DD-PBE0 on HSE06 geometries predicts that Hf on Si's site next to Si on N's site in beta-Si3N4 (space group P63/m) (charge -2, spin 1/2, on the N site with 3 Si at a mean 1.74 Å, about C1 symmetry, nucleus: Si with 3 N at 1.78 to 1.83 Å and 1 Si at 2.39 Å, 2.39 Å from the atom with the most spin) has a spin density integrated over the atom's Voronoi cell of 0.173 electrons. PBEsol on HSE06 geometries gives Ti at the Hf position neighboring F at the O position (Ti_{Hf}–F_{O}) in monoclinic hafnium dioxide (charge -1, spin 1, on the O site with 3 Hf at a mean 2.08 Å, about C1 symmetry, nucleus: Hf with 7 O at 2.06 to 2.25 Å, 4.0 Å from the atom with the most spin) a spin density integrated over the atom's Voronoi cell of 0.009 electrons. r2SCAN on HSE06 geometries predicts that Zn at the Ga position neighboring Li at the Ga position (Zn_{Ga}–Li_{Ga}) in monoclinic gallia (charge 0, spin 1/2, on the Ga site with 4 O at a mean 1.84 Å and the Ga site with 4 O at a mean 1.84 Å, about C1 symmetry, nucleus: Ga with 6 O at 1.96 to 2.09 Å, 3.28 Å from the atom with the most spin) has a spin density integrated over the atom's Voronoi cell of -0.002 electrons. PBEsol on HSE06 geometries predicts that Al on Zr's site next to W on Hf's site in HfZrO4 (space group Pc) (polar orthorhombic phase, Hf and Zr in alternate (001) planes, charge +2, spin 1/2, about C1 symmetry, nucleus: Hf with 7 O at 2.00 to 2.31 Å, 2.28 Å from the atom with the most spin) has a spin density integrated over the atom's Voronoi cell of -0.005 electrons. HSE06 hybrid DFT predicts that an O vacancy neighboring Y at the Zr position (V_{O}–Y_{Zr}) in monoclinic zirconium oxide (space group P21/c) (charge 0, spin 1/2, on the O site with 3 Zr at a mean 2.09 Å, about C1 symmetry, nucleus: Zr with 7 O at 2.06 to 2.27 Å, 3.4 Å from the atom with the most spin) has a spin density integrated over the atom's Voronoi cell of 0.006 electrons, a site-projected net spin of s character (PAW sphere) of 0.002 electrons and an integrated d spin density inside the atomic PAW sphere of 0.004 electrons. HSE06 hybrid DFT predicts that Pt at an interstitial site (Pt_{i}) in 4H-carborundum (4H polytype, charge -1, spin 1/2, about C1 symmetry, nucleus: Si with 4 C at 1.84 to 1.89 Å, 2.98 Å from the atom with the most spin) has a spin density integrated over the atom's Voronoi cell of 0.014 electrons, a site-projected net spin of s character (PAW sphere) of 0.002 electrons, a p-projected spin magnetization within the atom's PAW sphere of 0.004 electrons and an integrated d spin density inside the atomic PAW sphere of 0.002 electrons. PBEsol on HSE06 geometries predicts that Mo at the Al position (Mo_{Al}) in wurtzite aluminium nitride (charge -1, spin 2, about C1 symmetry, nucleus: Mo with 4 N at 2.11 to 2.18 Å, part of the defect and with the most spin) has a spin density integrated over the atom's Voronoi cell of 2.641 electrons. HSE06 hybrid DFT gives H at an interstitial site neighboring Y at the Hf position (H_{i}–Y_{Hf}) in hafnium orthosilicate (space group I41/amd) (charge +1, spin 1/2, about C1 symmetry, nucleus: Hf with 8 O at 2.05 to 2.30 Å, 2.18 Å from the atom with the most spin) a spin density integrated over the atom's Voronoi cell of -0.013 electrons, a p-projected spin magnetization within the atom's PAW sphere of -0.001 electrons and an integrated d spin density inside the atomic PAW sphere of -0.012 electrons. r2SCAN on HSE06 geometries gives Y at the Al position neighboring Mg at the Al position (Y_{Al}–Mg_{Al}) in corundum (aluminium oxide) (charge +2, spin 3/2, about C1 symmetry, nucleus: Y with 8 O at 2.07 to 3.00 Å, part of the defect, 3.05 Å from the atom with the most spin) a spin density integrated over the atom's Voronoi cell of 0.018 electrons. DD-PBE0 on HSE06 geometries predicts that Sc at the Ge position (Sc_{Ge}) in tetragonal germanium oxide (charge 0, spin 1/2, about Cs symmetry, nucleus: Sc with 6 O at 1.96 to 2.16 Å, part of the defect, 2.16 Å from the atom with the most spin) has a spin density integrated over the atom's Voronoi cell of -0.008 electrons. r2SCAN on HSE06 geometries predicts that Os at the In position (Os_{In}) in c-indium sesquioxide (charge +3, spin 1, on the In site with 6 O at a mean 2.19 Å, about C2 symmetry, nucleus: Os with 6 O at 1.85 to 2.08 Å, part of the defect and with the most spin) has a spin density integrated over the atom's Voronoi cell of 1.230 electrons. PBEsol on HSE06 geometries predicts that Al on Ga's site next to F on N's site in wurtzite GaN (space group P63mc) (charge +1, spin 1/2, about Cs symmetry, nucleus: Ga with 4 N at 1.94 to 1.95 Å, 3.13 Å from the atom with the most spin, mean of 2 alike) (remark: this charge is never the stable one) has a spin density integrated over the atom's Voronoi cell of 0.008 electrons. PBEsol on HSE06 geometries gives Mg at an interstitial site (Mg_{i}) in diamond cubic elemental silicon (charge +1, spin 1/2, about Td symmetry, nucleus: Si with 4 Si at 2.36 to 2.43 Å and 1 Mg at 2.78 Å, 2.78 Å from the atom with the most spin, mean of 6 alike) (remark: probably depends on the cell's size; sensitive to the k-mesh) a spin density integrated over the atom's Voronoi cell of 0.009 electrons. r2SCAN on HSE06 geometries gives a P vacancy neighboring Mg at the Ga position (V_{P}–Mg_{Ga}) in 3C-gallium(III) phosphide (charge +1, spin 1/2, about C3v symmetry, nucleus: Ga with 3 P at 2.32 Å, with the most spin, mean of 3 alike) (remark: this charge is never the stable one) a spin density integrated over the atom's Voronoi cell of 0.176 electrons. r2SCAN on HSE06 geometries predicts that Cl at the O position (Cl_{O}) in cubic yttrium(III) oxide (space group Ia-3) (charge -1, spin 1, about C1 symmetry, nucleus: Y with 6 O at 2.23 to 2.38 Å, 3.47 Å from the atom with the most spin) has a spin density integrated over the atom's Voronoi cell of 0.114 electrons. HSE06 hybrid DFT predicts that a Ga vacancy neighboring Te at the As position (V_{Ga}–Te_{As}) in zincblende gallium(III) arsenide (charge -1, spin 1/2, about Cs symmetry, nucleus: Te with 3 Ga at 2.63 to 2.65 Å, part of the defect, 3.71 Å from the atom with the most spin) (remark: sensitive to the k-mesh) has a spin density integrated over the atom's Voronoi cell of 0.010 electrons, a p-projected spin magnetization within the atom's PAW sphere of 0.006 electrons and an integrated d spin density inside the atomic PAW sphere of 0.002 electrons. r2SCAN on HSE06 geometries gives Ga at the P position (Ga_{P}) in zincblende indium(III) phosphide (charge -1, spin 1/2, about C1 symmetry, nucleus: In with 1 Ga at 2.55 Å and 3 P at 2.57 to 2.62 Å, 2.55 Å from the atom with the most spin) a spin density integrated over the atom's Voronoi cell of 0.045 electrons. DD-PBE0 on HSE06 geometries gives Sc at the Si position (Sc_{Si}) in sinoite (disilicon dinitride oxide) (charge +1, spin 1, about C1 symmetry, nucleus: Sc with 1 O at 1.85 Å and 4 N at 1.97 to 2.87 Å, part of the defect, 2.17 Å from the atom with the most spin) a spin density integrated over the atom's Voronoi cell of -0.008 electrons. PBEsol on HSE06 geometries predicts that a vacancy of Ge next to interstitial F in diamond-cubic Ge (space group Fd-3m) (at the measured lattice, charge -1, spin 1, about Cs symmetry, nucleus: Ge with 4 Ge at 2.45 to 2.53 Å, 4.39 Å from the atom with the most spin, mean of 2 alike) (remark: the ground state is unsure; probably depends on the cell's size; not a gapped ground state in this method) has a spin density integrated over the atom's Voronoi cell of 0.050 electrons. PBEsol on HSE06 geometries predicts that N at the O position neighboring F at the O position (N_{O}–F_{O}) in zircon-type ZrSiO4 (charge -1, spin 1/2, about Cs symmetry, nucleus: F with 1 Si at 1.67 Å and 2 Zr at 2.26 to 2.57 Å, part of the defect, 2.26 Å from the atom with the most spin) (remark: this charge is never the stable one) has a spin density integrated over the atom's Voronoi cell of 0.029 electrons. HSE06 hybrid DFT predicts that Sb at the Si position neighboring P at the Ge position (Sb_{Si}–P_{Ge}) in zincblende Si0.5Ge0.5 (an ordered alloy, charge +1, spin 1/2, about C3v symmetry, nucleus: Si with 4 Ge at 2.38 to 2.40 Å, 6.44 Å from the atom with the most spin, mean of 3 alike) has a spin density integrated over the atom's Voronoi cell of 0.020 electrons, a site-projected net spin of s character (PAW sphere) of 0.002 electrons, a p-projected spin magnetization within the atom's PAW sphere of 0.002 electrons and an integrated d spin density inside the atomic PAW sphere of 0.002 electrons. DD-PBE0 on HSE06 geometries gives Cu at an interstitial site neighboring Sn at the Si position (Cu_{i}–Sn_{Si}) in quartz (silicon dioxide) (space group P3221) (charge +2, spin 1/2, about C1 symmetry, nucleus: Si with 4 O at 1.57 to 1.68 Å, 2.75 Å from the atom with the most spin) a spin density integrated over the atom's Voronoi cell of 0.000 electrons. r2SCAN on HSE06 geometries predicts that Zn at the Sn position (Zn_{Sn}) in cassiterite (stannic oxide) (charge +1, spin 3/2, about Cs symmetry, nucleus: Sn with 6 O at 2.01 to 2.15 Å, 2.15 Å from the atom with the most spin, mean of 2 alike) (remark: a lower, rearranged state exists) has a spin density integrated over the atom's Voronoi cell of -0.008 electrons. HSE06 hybrid DFT predicts that vanadium at the La position in A-lanthanum(III) oxide (charge 0, spin 1, about C3v symmetry, nucleus: V with 4 O at 1.91 to 1.97 Å, part of the defect and with the most spin) has a spin density integrated over the atom's Voronoi cell of 1.863 electrons, a site-projected net spin of s character (PAW sphere) of 0.012 electrons, a p-projected spin magnetization within the atom's PAW sphere of 0.009 electrons and an integrated d spin density inside the atomic PAW sphere of 1.812 electrons.